According to r2SCAN meta-GGA, rhombohedral RuCu3Si3 [R3] has an enthalpy of formation of -0.10 eV/atom.
According to r2SCAN meta-GGA, cubic CoP3 (cobalt triphosphide) [Im-3] has a mass density of 4.44 g/cc, a ΔE vs. competing phases of -122 meV/atom, an E_coh per atom of 4.23 eV/atom and a DOS at the Fermi level of 0.01 per eV per atom. In experiments on it, the density is 4.41 g/cm³ (skutterudite, 298 K, X-ray density).
According to r²SCAN+rVV10, Fe4S3 [Cmcm] has an enthalpy of formation of -0.41 eV/atom.
At the r2SCAN meta-GGA level, cubic MnFe [Pm-3m] shows a volume of 12.7 A^3/atom.